When H diffusion along the Σ5 (001) twist grain boundary in bcc Mo is calculated with RPBE (remark: the same calculation in r2SCAN missed its lab check), the sum of migration energy along [310] and any defect formation energy is 0.35 eV, the sum of migration energy along [-130] and any defect formation energy is 0.35 eV, the activation energy in the easiest direction minus the bulk value is 0.19 eV and the Ea,gb(min) − Ea,bulk + ΔE_seg is -0.67 eV. When diffusion of P along the fcc Rh Σ5 (210)[001] symmetric tilt GB is calculated with r²SCAN (remark: this method missed its lab check), the sum of migration energy along [001] and any defect formation energy is 1.35 eV, the sum of migration energy along [1-20] and any defect formation energy is 1.65 eV, the activation energy in the easiest direction minus the bulk value is -0.72 eV and the Ea,gb(min) − Ea,bulk + ΔE_seg is -2.61 eV. We ran RPBE+D4 on diffusion of cobalt in bulk copper (remark: the same calculation in r2SCAN missed its lab check) and found that its Arrhenius activation energy for diffusion, including any point-defect formation term is 2.73 eV. When V diffusion in bulk hcp Ru is calculated with RPBE (remark: the same calculation in r2SCAN missed its lab check), the Arrhenius activation energy for diffusion, including any point-defect formation term is 4.64 eV. When Si diffusion along the Cu(111)/N-terminated TiN(111) coincidence interface (4:3 coincidence cell, rotation angle 30°, TiN strained by -2.4% and -2.4%) is calculated with GGA-PBEsol (remark: the same calculation in r2SCAN missed its lab check; an idealized interface), the sum of migration energy along [-101] and any defect formation energy is 1.16 eV, the sum of migration energy along [1-21] and any defect formation energy is 1.16 eV, the activation energy in the easiest direction minus the bulk value is -0.71 eV and the Ea,gb(min) − Ea,bulk + ΔE_seg is -1.07 eV.